Calculated properties

TiSnSi in P-3m1 by r²SCAN -> ρ 5.48 g/cm3, energy above the convex hull of competing phases 293 meV atom⁻¹, E_coh 4.44 eV atom⁻¹, N(E_F) 0.69 per eV per atom
NaLi6Ni2N3 in P-3m1 by r²SCAN -> mean atomic volume 11.6 Å³/atom
LiNb2O4 in Pnnm by r²SCAN -> ρ 5.44 g/cm3, energy above the convex hull of competing phases 103 meV atom⁻¹, E_coh 6.27 eV atom⁻¹, N(E_F) 0.46 per eV per atom
TlAgS2 in I-4m2 by r²SCAN -> formation energy from the elements -0.17 eV atom⁻¹